Simulation summary

clean TiN(100), (1,3-cyclohexadiene)(p-cymene)ruthenium adsorbed on a full inhibitor layer of acetic acid (bound by AcOH → C2H3O2* + ½ H2; 5.6 per nm²), cell footprint 1.78 nm² | transition-state theory on r²SCAN+rVV10 (remark: not checked against measurements; with estimated vibrations) | log10 of the rate coefficient for molecular desorption in s⁻¹ at 150 °C: 12.2
dried amorphous SiO2, with strained, exposed Si and 1.4 free OH per nm², H2 adsorbed on a full inhibitor layer of aniline (bound by aniline → C6H6N* + H*; 1.4 per nm²), 1.45 nm² cell | transition-state theory on HSE06-D3(BJ)//r²SCAN+rVV10 (remark: r2SCAN+rVV10 missed its lab check on layers' densities and losses; one patch of a glass that a learned potential made; the slab has a lower form) | log10 of the rate coefficient for molecular desorption in s⁻¹ at 450 °C: 13.1
clean (110) facet of W, H2 adsorbed on a full inhibitor layer of N,N-dimethylaniline (bound by PhNMe2 → C8H10N* + ½ H2; 2.0 per nm²), cell footprint 1.48 nm² | transition-state theory on rev-vdW-DF2//r²SCAN+rVV10 (remark: r2SCAN+rVV10 missed its lab check on layers' densities and losses) | log10 of the rate coefficient for molecular desorption in s⁻¹ at 250 °C: 13.0 | log10 of the rate coefficient for molecular desorption in s⁻¹ at 350 °C: 13.0 | log10 of the rate coefficient for molecular desorption in s⁻¹ at 450 °C: 12.9
wurtzite CoO(0001) with 5.7 bridging OH per nm² (a model of cobalt's native oxide), tetrakis(dimethylamido)hafnium adsorbed on a full inhibitor layer of bis(dimethylamino)dimethylsilane (bound by SiMe2(NMe2)2 + H* → SiC4H12N* + C2H7N; 2.8 per nm²), 1.40 nm² cell | transition-state theory on HSE06-D3(BJ)//r²SCAN+rVV10 (remark: not checked against measurements; with estimated vibrations) | log10 of the rate coefficient for molecular desorption in s⁻¹ at 150 °C: 12.5
O-Ru(cymene)(chd·H)*-decorated amorphous TiO2 (4.1 OH per nm²), made by O-H* + Ru(cymene)(chd) → O-Ru(cymene)(chd·H)*, H2 adsorbed, cell footprint 1.46 nm² | transition-state theory on optB88-vdW//r²SCAN+rVV10 (remark: not checked against measurements; one patch of a glass that a learned potential made) | log10 of the rate coefficient for molecular desorption in s⁻¹ at 150 °C: 12.8 | log10 of the rate coefficient for molecular desorption in s⁻¹ at 250 °C: 12.8 | log10 of the rate coefficient for molecular desorption in s⁻¹ at 350 °C: 12.9 | log10 of the rate coefficient for molecular desorption in s⁻¹ at 450 °C: 12.8
bare Cu(111), (ethylcyclopentadienyl)(pyrrolyl)ruthenium adsorbed on a full inhibitor layer of aniline (bound by aniline → C6H6N* + ½ H2; 5.4 per nm²), less one molecule per cell,, 1.48 nm² cell | transition-state theory on rev-vdW-DF2//r²SCAN+rVV10 (remark: not checked against measurements; with estimated vibrations) | log10 of the rate coefficient for molecular desorption in s⁻¹ at 150 °C: 12.9
a-HfO2 (6.7 OH/nm²), (cyclopentadienyl)tris(dimethylamido)hafnium adsorbed on a full inhibitor layer of octylphosphonic acid (bound by OctPO3H2 + OH* → PC8H17O3* + H* + H2O; 5.0 per nm²), cell footprint 1.19 nm² | transition-state theory on ωB97M-V//r²SCAN+rVV10 (remark: not checked against measurements; one patch of a glass that a learned potential made; the reference layer relaxed to a lower form; with estimated vibrations) | log10 of the rate coefficient for molecular desorption in s⁻¹ at 150 °C: 11.7
Si(100)-(2×1), with one OH and one H on each dimer, and every OH on the same side of the row, (cyclopentadienyl)tris(dimethylamido)hafnium adsorbed, 1.18 nm² cell | transition-state theory on rev-vdW-DF2//r²SCAN+rVV10 (remark: not checked against measurements) | log10 of the rate coefficient for molecular desorption in s⁻¹ at 150 °C: 11.3
AlN(0001), with NH2 on three in four of the top Al atoms and NH3 on the rest, carrying the product of Mo(C6H6)2 → Mo(C6H6)* + C6H6, H2 adsorbed, cell footprint 1.00 nm² | transition-state theory on HSE06-D3(BJ)//r²SCAN+rVV10 (remark: not checked against measurements; its electronic state is in doubt; the polar slab has an unscreened field; the precursor's own reaction is doubtful) | log10 of the rate coefficient for molecular desorption in s⁻¹ at 150 °C: 11.5 | log10 of the rate coefficient for molecular desorption in s⁻¹ at 250 °C: 11.5 | log10 of the rate coefficient for molecular desorption in s⁻¹ at 350 °C: 11.4 | log10 of the rate coefficient for molecular desorption in s⁻¹ at 450 °C: 11.4
bare C54-TiSi2(001), tetrakis(dimethylamido)hafnium adsorbed on a full inhibitor layer of ethanol (bound by EtOH → C2H5O* + H*; 5.1 per nm²), 1.57 nm² cell | transition-state theory on optB88-vdW//r²SCAN+rVV10 (remark: not checked against measurements; the slab has a lower form; with estimated vibrations) | log10 of the rate coefficient for molecular desorption in s⁻¹ at 150 °C: 11.2 | log10 of the rate coefficient for molecular desorption in s⁻¹ at 250 °C: 12.7
(0001)-oriented 4H-SiC whose topmost Si atoms each carry one chemisorbed H, tetrakis(tert-butoxo)hafnium adsorbed, cell footprint 1.56 nm² | transition-state theory on r²SCAN+rVV10 (remark: not checked against measurements; on the hexagonally stacked one of this polytype's two terraces) | log10 of the rate coefficient for molecular desorption in s⁻¹ at 150 °C: 11.9
β-Si3N4(0001) with 6.0 OH and 6.0 NH per nm², carrying the product of O-H* + Ru(cymene)(chd) → O-Ru(cymene)(chd·H)*, H2 adsorbed, cell footprint 1.50 nm² | transition-state theory on HSE06-D3(BJ)//r²SCAN+rVV10 (remark: not checked against measurements; the slab has a lower form) | log10 of the rate coefficient for molecular desorption in s⁻¹ at 150 °C: 12.9 | log10 of the rate coefficient for molecular desorption in s⁻¹ at 250 °C: 13.0 | log10 of the rate coefficient for molecular desorption in s⁻¹ at 350 °C: 13.0 | log10 of the rate coefficient for molecular desorption in s⁻¹ at 450 °C: 13.0
a-MoO3 with 4.1 OH/nm² (Mo native oxide model), MoO2Cl2 adsorbed on a full inhibitor layer of acetic acid (bound by AcOH + OH* → C2H3O2* + H2O; 4.1 per nm²), less one molecule per cell,, cell footprint 1.46 nm² | transition-state theory on HSE06-D3(BJ)//r²SCAN+rVV10 (remark: not checked against measurements; a structure isn't fully relaxed; one patch of a glass that a learned potential made; the reference layer relaxed to a lower form; with estimated vibrations) | log10 of the rate coefficient for molecular desorption in s⁻¹ at 250 °C: 11.9
hydroxylated wz-ZnO(0001) slab with a bridging OH surface density of 5.6 nm⁻², bis(ethylcyclopentadienyl)ruthenium adsorbed on a full inhibitor layer of aniline (bound by aniline + OH* → C6H6N* + H2O; 4.9 per nm²), less one molecule per cell,, cell footprint 1.44 nm² | transition-state theory on rev-vdW-DF2//r²SCAN+rVV10 (remark: not checked against measurements; the polar slab has an unscreened field; with estimated vibrations) | log10 of the rate coefficient for molecular desorption in s⁻¹ at 150 °C: 12.5
clean (0001) facet of Ru, HfCl4 adsorbed on a full inhibitor layer of 1,3-diisopropylimidazol-2-ylidene (bound by IiPr → C9H15N2* + ½ H2; 1.9 per nm²), cell footprint 1.57 nm² | transition-state theory on rev-vdW-DF2//r²SCAN+rVV10 (remark: not checked against measurements; with estimated vibrations) | log10 of the rate coefficient for molecular desorption in s⁻¹ at 150 °C: 12.8
(0001) facet of hexagonal La2O3 bearing 10.0 hydroxyl (OH) groups per square nanometer, tetrakis(dimethylamido)hafnium adsorbed on a full inhibitor layer of butanethiol (bound by BuSH + OH* → C4H9S* + H2O; 5.8 per nm²), less one molecule per cell,, cell footprint 1.20 nm² | transition-state theory on optB88-vdW//r²SCAN+rVV10 (remark: not checked against measurements; the slab has a lower form; the surface has many forms, and lower ones may exist; with estimated vibrations) | log10 of the rate coefficient for molecular desorption in s⁻¹ at 150 °C: 8.4 | log10 of the rate coefficient for molecular desorption in s⁻¹ at 250 °C: 10.5 | log10 of the rate coefficient for molecular desorption in s⁻¹ at 350 °C: 11.8